Computed values

| Formula | Space group | Case | Functional | Remark | Result |
|---|---|---|---|---|---|
| rhombohedral In4NPSb2 | R3m | - | r2SCAN | - | near-Fermi-level density of states (DOS, window half-width ≈ 0.2 eV) 0.164 states/eV per atom |
| trigonal SbBP2 | P3m1 | - | revPBE | - | near-Fermi-level density of states (DOS, window half-width ≈ 0.2 eV) 0.207 states/eV per atom; average Fermi velocity 2.924 10⁵ m/s |
| FeSe | - | sheet, +2% uniaxial strain along a shortest lattice vector | r2SCAN | doubtful | near-Fermi-level density of states (DOS, window half-width ≈ 0.2 eV) 0.653 states/eV per atom |
| hexagonal HfMoN2 | P-6m2 | +0.8% strain applied along the [1-100] axis | PBEsol | - | near-Fermi-level density of states (DOS, window half-width ≈ 0.2 eV) 0.437 states/eV per atom; E_strain 0.382 meV atom⁻¹; uniaxial stress (tension positive) 1.167 GPa |